DFT results

According to r2SCAN+rVV10, C17H8Fe2O5 (space group P-1) has a volume of 10.8 Å³ per atom.